DFT results

Q: What does PET-MAD-S 1.6 (machine-learned potential) give for tetragonal VTiGe [P4/nmm, tetragonal]?
A: The stiffness matrix element C11 is 155.6 GPa, the stiffness matrix element C12 is 177.4 GPa, the stiffness matrix element C13 is 75.64 GPa, the stiffness matrix element C33 is 288.3 GPa and the stiffness matrix element C44 is 71.13 GPa.

Task: estimate the MACE-MPA-0 (machine-learned potential) result for rhombohedral Sc2AsO [R-3m, rhombohedral].
Answer: stiffness matrix element C11 89.92 GPa, stiffness matrix element C12 88.60 GPa, stiffness matrix element C13 79.11 GPa, stiffness matrix element C33 155.7 GPa and stiffness matrix element C44 63.17 GPa

Q: What does PET-OMat-S (machine-learned potential) give for tetragonal Al2GaN2Sb [I-4m2, tetragonal]?
A: The stiffness matrix element C11 is 51.64 GPa, the stiffness matrix element C12 is 169.9 GPa, the stiffness matrix element C13 is 61.53 GPa, the stiffness matrix element C33 is 86.07 GPa and the stiffness matrix element C44 is -0.66 GPa.

Task: estimate the PBEsol result for rhombohedral KBr2Cl [R-3m, rhombohedral].
Answer: stiffness matrix element C11 8.33 GPa, stiffness matrix element C12 8.26 GPa, stiffness matrix element C13 8.19 GPa, stiffness matrix element C33 20.99 GPa, stiffness matrix element C44 0.41 GPa and highest zone-center phonon frequency of the computed cell 214.7 1/cm

Task: estimate the PBEsol result for rhombohedral InRbCs2F6 [R-3, rhombohedral] (remark: doubtful: the cell is unstable against strain in DFT).
Answer: stiffness matrix element C11 36.69 GPa, stiffness matrix element C12 37.43 GPa, stiffness matrix element C13 23.69 GPa, stiffness matrix element C33 41.89 GPa and stiffness matrix element C44 -3.00 GPa

Task: estimate the PBEsol result for trigonal Ga2In2Ca [P-3m1, trigonal] (remark: doubtful: the cell is unstable against strain in DFT).
Answer: stiffness matrix element C11 97.07 GPa, stiffness matrix element C12 25.70 GPa, stiffness matrix element C13 25.77 GPa, stiffness matrix element C33 53.91 GPa and stiffness matrix element C44 -70.62 GPa

Q: What does PBEsol give for tetragonal CuCa2O2F2 [I4/mmm, tetragonal] (remark: doubtful: the cell is unstable against strain in DFT)?
A: The stiffness matrix element C11 is 220.1 GPa, the stiffness matrix element C12 is 66.93 GPa, the stiffness matrix element C13 is 51.28 GPa, the stiffness matrix element C33 is 208.6 GPa and the stiffness matrix element C44 is -98.02 GPa.

Q: What does PBEsol give for tetragonal ZnCdO2 [P-4m2, tetragonal] (on the lattice of MgZnO2)?
A: The stiffness matrix element C11 is 244.2 GPa, the stiffness matrix element C12 is 247.1 GPa, the stiffness matrix element C13 is 247.8 GPa and the stiffness matrix element C33 is 213.9 GPa.